First-principles data

| Crystal | Space group | System | Functional | Remark | γ_surf [J m-2] | experiment |
|---|---|---|---|---|---|---|
| ordered VSe0.5S0.5(100) slab | Pmmn, No. 59 | 8.0 Å thick layer | SevenNet-0 (machine-learned potential) | - | 0.83 | - |
| alpha-OTi(100) slab | C2/m, No. 12 | 9.7 Å thick layer | DFT-PBEsol | - | 2.50 | - |
| BiCu2Sn(11-20) slab | P-6m2, No. 187 | 4.2 Å thick layer | PET-OMat-S (machine-learned potential) | - | 0.58 | - |
| MoW2(001) slab | I4/mmm, No. 139 | 14.2 Å thick layer | DFT (LDA) | doubtful: it includes the strain energy of another functional's geometry | 4.42 | - |
| Ni3Pt(100) slab | C2/m, No. 12 | 12.7 Å thick layer | PET-OMat-S (machine-learned potential) | - | 1.85 | - |
| Ru | Fm-3m | (311) surface, 4.6 Å film | PET-MAD-S 1.6 (machine-learned potential) | - | 2.96 | - |
| CaC2-type C2La(001) slab | - | 16.3 Å thick layer | r2SCAN+D3(BJ) | doubtful: it includes the strain energy of another functional's geometry | 1.06 | - |
| bcc Mo(001) slab | - | 4.7 Å thick layer | PET-MAD-S 1.6 (machine-learned potential) | - | 3.44 | Mo (Im-3m): mean surface energy = 1.96 J/m² (solid-vapor, at the melting point) |
| alpha-cristobalite GeO2(001) slab | - | 9.0 Å thick layer | DFT-r2SCAN | - | 1.69 | - |
| Rh2Si2Y(100) slab | I4/mmm, No. 139 | 6.0 Å thick layer | PET-OMat-S (machine-learned potential) | - | 1.83 | - |
| marcasite-type RuSb2(010) slab | Pnnm, No. 58 | 10.0 Å thick layer | DFT-PBEsol | - | 1.35 | - |
| Si4TiV(010) slab | Amm2, No. 38 | 5.2 Å thick layer | MACE-MPA-0 (machine-learned potential) | - | 1.91 | - |
| MnP-type GeNi(100) slab | - | 5.3 Å thick layer | PET-OMat-S (machine-learned potential) | - | 1.52 | - |
| triclinic CuO6V2(100) slab | - | 6.7 Å thick layer | r2SCAN+D3(BJ) | doubtful: it includes the strain energy of another functional's geometry | 0.75 | - |
| IrMo(10-10) slab | R-3m, No. 166 | 6.3 Å thick layer | r2SCAN+rVV10 | doubtful: it includes the strain energy of another functional's geometry | 3.30 | - |
| Hf2CH(11-20) slab | R-3m, No. 166 | 8.2 Å thick layer | SevenNet-l3i5 (machine-learned potential) | - | 1.86 | - |
| BiGaO3 | C2/m | (001) surface, 20.7 Å film | DFT-PBE | - | 0.33 | - |
| rock-salt BiY(001) slab | Fm-3m, No. 225 | 9.5 Å thick layer | RPBE | doubtful: it includes the strain energy of another functional's geometry | 0.39 | - |
| Ge2Zr(001) slab | Cmcm, No. 63 | 9.4 Å thick layer | DFT-PBEsol | - | 1.41 | - |
| Cu5Ni(100) slab | C2/m, No. 12 | 6.1 Å thick layer | optB88-vdW | - | 1.58 | - |
| AuInSeTe | R3m | (11-20) surface, 4.5 Å film | DFT-PBE | - | 0.06 | - |
| B2FeNi(010) slab | Pmn2_1, No. 31 | 15.3 Å thick layer | SevenNet-0 (machine-learned potential) | - | 1.57 | - |
| rock-salt HLi(110) slab | - | 14.2 Å thick layer | DFT-PBE | - | 0.73 | - |
| orthorhombic PtSi(010) slab | - | 5.4 Å thick layer | MACE-MPA-0 (machine-learned potential) | - | 1.41 | - |
| ordered InP0.5Sb0.5(11-20) slab | R3m, No. 160 | 8.8 Å thick layer | DFT-PBEsol | - | 0.44 | - |
| AgAu(11-20) slab | P-6m2, No. 187 | 5.8 Å thick layer | PBEsol+D3(BJ) | doubtful: it includes the strain energy of another functional's geometry | 1.81 | - |
| CaCu2Sn2Zr(11-20) slab | R3m, No. 160 | 4.5 Å thick layer | DFT-PBE | - | 1.08 | - |
| ε-NTa(10-10) slab | P-62m, No. 189 | 7.5 Å thick layer | PET-OMAD-S (machine-learned potential) | - | 2.51 | - |
| ordered InP0.4As0.2Sb0.4(11-20) slab | R3m, No. 160 | 6.5 Å thick layer | DFT-PBEsol | - | 0.51 | - |
| wurtzite AlN | P63mc | (11-20) surface, 9.4 Å film | SCAN | doubtful: it includes the strain energy of another functional's geometry | 2.54 | - |
| WC-type NbN | P-6m2 | (11-20) surface, 4.4 Å film | PW91 | doubtful: it includes the strain energy of another functional's geometry | 2.90 | - |
| ordered AlP0.75As0.25(010) slab | Cm, No. 8 | 7.9 Å thick layer | PET-MAD-S 1.6 (machine-learned potential) | - | 0.94 | - |